Calculated properties

compound	symmetry	case	method	remark	log10 of the mass-transport (non-tracer) diffusion coefficient of Co in cm²/s at 100 °C	log10 of the mass-transport (non-tracer) diffusion coefficient of Co in cm²/s at 300 °C	log10 of the mass-transport (non-tracer) diffusion coefficient of Co in cm²/s at 400 °C
CoSi2	Fm-3m	0.2 at.% excess Co	PBEsol + transition-state theory with r2SCAN vibrations	the same calculation in r2SCAN missed its lab check on diffusion in compounds; the vibrations may not be converged with the k-points; a lower path may exist	-38.2	-26.2	-22.8